First-principles data

YCuS2 (#19)
functional: GGA-PBEsol
calculated width of the largest electronic gap close to EF: 1.016 eV
calculated electronic gap between occupied and empty levels: 1.016 eV